At the ωB97M-V/SMD//B3LYP-D4 with no outer waters level, the [Au(NH<sub>3</sub>)<sub>2</sub>(H<sub>2</sub>O)<sub>2</sub>]3+ cation in aqueous media (square planar, singlet) shows an intrinsic atomic orbital charge on Au of 1.49 e, a mean intrinsic atomic orbital charge per ammonia ligand of 0.48 e, a mean intrinsic atomic orbital charge per water ligand of 0.27 e and an intrinsic atomic orbital charge on the most positive H of 0.474 e.

At the rev-vdW-DF2 on r2SCAN+rVV10 geometries level, the reaction Al-O + H2S → Al-SH + H-O of one molecule with one Al-O bond in amorphous Al<sub>2</sub>O<sub>3</sub> network (mean over 3 typical bonds) (remark: the same calculation in r2SCAN+rVV10 missed its lab check on reaction energies; a learned potential made the glass; the search is unsure in glasses with a metal; many such bonds gave no path; at some sites the attacked bond doesn't fully break; at some sites it includes a lasting rearrangement of the glass) shows a reaction energy (from the free gas and the empty glass, negative if favourable) of 3.34 eV.

According to DFT (r2SCAN), the Vac<sub>N</sub> defect in β-Si<sub>3</sub>N<sub>4</sub> (on the N site with 3 Si neighbours at a mean 1.73 Å, net spin 0 μB at charge +1 and 1 μB at charge 0) has a mass-weighted displacement ΔQ between the charge states (+1/0) of 2.31 amu^½ Å and a largest displacement of an atom between the charge states (+1/0) of 0.23 Å.

At the DFT (r2SCAN) level, an ordered alloy with Al on 1 of 8 Ga sites in GaAs [F-43m] (neutral Ga7AlAs8 cell of symmetry F-43m, in tension along [111], other stresses relaxed) shows a true tensile stress (at 1% tensile strain) of 1.41 GPa, a true tensile stress (at 2.5% tensile strain) of 3.43 GPa, a true tensile stress (at 5% tensile strain) of 6.50 GPa, a true tensile stress (at 7.5% tensile strain) of 9.15 GPa, a true tensile stress (at 10% tensile strain) of 11.3 GPa and a true tensile stress (at 12.5% tensile strain) of 12.7 GPa.

According to hybrid DFT (HSE06), the Vac<sub>Zr</sub> defect in monoclinic ZrO<sub>2</sub> [#14] (charge -1, spin 1/2, about C1 symmetry, nucleus: O with 1 O at 1.31 Å and 1 Zr at 2.75 Å, part of the defect and with the most spin) (remark: the state is in doubt) has an isotropic ¹⁷O hyperfine coupling a of -51.2 MHz, an axial ¹⁷O hyperfine coupling b (A∥ = a + 2b) of -109 MHz, a quadrupole coupling eQVzz/h of ¹⁷O of 17.9 MHz, a field-gradient asymmetry η of 0.64, a net spin on the atom (in its Voronoi cell) of 0.635 electrons and a net s spin on the atom (in its PAW sphere) of 0.011 electrons.

At the r2SCAN+rVV10 level, rs-Al<sub>0.67</sub>Sc<sub>0.33</sub>N with 12.5 cation% B (stress-free, one quasi-random Al26Sc16B6N48 cell) shows a mean Bader charge of Al of 2.52 e, a mean Bader charge of Sc of 1.90 e, a mean Bader charge of B of 2.23 e and a mean Bader charge of N of -2.28 e.

At the transition-state theory on PBE0-D3(BJ) with Lindemann falloff level, the gas-phase reaction AlH3 → AlH + H2 (remark: the same calculation in ωB97M-V missed its lab check on main-group rates) shows a log10 of the rate constant in s⁻¹ (300 °C, in 100 Pa of N2) of -12.1.

According to ωB97M-V/SMD//B3LYP-D4, the first transition state in the aqueous cleavage of the Si-Ge bond of Si(GeH3)(OH)2-GeH3 (a cluster model of SiGe) by water (helped by ethylenediamine) (3 further explicit waters, etchant at 1 mol/L, associative path; at this point: Si-O forms and H transfer) has a Si-Ge Wiberg bond order (bond to the leaving group) of 0.86, an intrinsic atomic orbital charge on the central Si of 1.26 e, an intrinsic atomic orbital charge on the leaving Ge of 0.10 e and a Si-O Wiberg bond order (forming bond) of 0.41.

At the ωB97M-V//ωB97X-D3(BJ) level, gaseous CuCl(NMe3) (name: chloro(trimethylamine)copper) (remark: not checked against measurements; the ion is at best metastable) shows an anion vertical detachment energy of 0.59 eV.

At the r2SCAN ΔSCF level, a Zn atom (with a share of the trapped electrons; neighbours O at 1.92, 2.09 and 2.11 Å; nearest metal Ga at 2.44 Å; 1.77 Å from the defect) at an O vacancy (charge 0; the missing O was bonded to 1 Ga and 2 Zn; nearest metals Ga at 1.4 Å, Zn at 1.8 Å, Zn at 1.9 Å, Ga at 2.9 Å and Ga at 3.0 Å) in a-InGaZnO<sub>4</sub> cooled at a rate of 3 × 10¹² K/s (remark: not checked against measurements; a learned potential made the glass) shows a core-level Zn 2p binding-energy shift (relative to its element's mean in the defect-free film) of 0.05 eV.

According to LC-ωPBE-D3(BJ)/SMD//B3LYP-D4, aqueous-phase Si–C bond cleavage by H2O in a Si(OSiH<sub>3</sub>)<sub>3</sub>-CH<sub>3</sub> cluster model of low-k organosilicate glass (3 further explicit waters, in pure water, associative path) (remark: this method missed its lab check; the change with temperature is unreliable) has a log10 of the Eyring rate per bond in s⁻¹ (80 °C, in pure water) of -19.1 and a log10 of the Eyring rate per bond in s⁻¹ (160 °C, in pure water) of -15.1.

According to RPBE//r2SCAN+rVV10, the reaction Ga(CH3)2* → GaCH3* + CH3* (decomposition of an adsorbed fragment; the group's CH3 moves to a surface Si atom that is three or more bonds from its site, and its Ga atom bonds to a surface Si atom that is two bonds from its site) at the two atoms of one dimer (Si-Ga(CH3)2 and Si-CH3) on (001)-(2×1) surface of Si, clean away from the reaction site (2.36 nm² cell) (remark: r2SCAN+rVV10 missed its lab check on barriers; a state with two lone dangling bonds may have a lower, spin-polarized form) has an activation barrier of 0.46 eV and a reverse barrier of 1.26 eV.

According to ωB97M-V//ωB97X-D3(BJ), the gas-phase dissociation CHF2CF2CH2F⁻ (in loosely held pieces) → CHF2CFCH2F⁻ (as loosely held pieces) + F (parent molecule: 1,1,2,2,3-pentafluoropropane) (remark: not checked against measurements; the ion is at best metastable) has a dissociation energy at 0 K of 2.36 eV.

According to ωB97M-V/SMD//B3LYP-D4, the second intermediate in the aqueous cleavage of the B-O bond of B(OH)F-OSi(OH)3 (a cluster model of borosilicate glass) by HF with H3O⁺ (3 further explicit waters, etchant at 1 mol/L, its parts already together, associative path; at this point: adduct) has a B-O Wiberg bond order (bond to the leaving group) of 0.59, an intrinsic atomic orbital charge on the central B of 1.04 e and an intrinsic atomic orbital charge on the leaving O of -0.76 e.

At the r2SCAN+rVV10//rev-vdW-DF2 level, CH<sub>3</sub>I* on Al/Ir-terminated IrAl(110) (remark: the same calculation in rev-vdW-DF2 missed its lab check) shows an adsorption energy (negative if bound) of -1.08 eV and a formation energy (against CH4(g), HI(g) and H2(g)) of -0.35 eV.

According to hybrid DFT (HSE06), Te on O's site in monoclinic HfO2 [P21/c] (on the O site with 4 Hf neighbours at a mean 2.20 Å, net spin 1 μB at charge +5 and 0 μB at charge +4, in a metastable form at charge +4) (remark: it has rearranged away from the named sites; one charge is never the lowest (negative U); an unsure charge correction; the host also self-traps holes; such barriers missed their lab check, and real ones can be far lower) has a classical capture barrier from the configuration-coordinate curves (hole capture at charge +4) of 0.02 eV and a Marcus capture barrier (hole capture at charge +4) of 0.02 eV.